Calculations on an N atom (in C6H18N3Si; bonded to 2 C and Si; N-C 1.42 to 1.46 Å, N-Si 1.81 Å) of reacted SiH(NMe2)3 (split into C6H18N3Si (on Ru) and H (on Ru)) on pristine RuAl(110) (at a coverage of 1.00/nm²) with PBEsol ΔSCF on r2SCAN+rVV10 geometries (remark: not checked against measurements; other products may be lower) yield a N 1s core-level shift relative to N bonded to 2 C and Si in gas-phase SiH(NMe2)3, with the work function of the adsorbate-free surface added of -0.80 eV.